Simulation summary

Pb$_2$SbAsO$_4$I$_2$ in Amm2, #38 was studied in PBEsol (remark: doubtful: two programs disagree under PBEsol), where its electron effective mass m* equals 0.36 m_0. Within r2SCAN, RbInO$_2$ in R3m, #160 is found to have an electron effective mass m* of 0.30 m_0. Within HSEsol, LiAgAl2Te4 in I-4 is found to have an electron effective mass m* of 0.25 m_0. Within rMGGAC, NaPbIrH$_6$ in P3m1, #156 is found to have an electron effective mass m* of 0.69 m_0.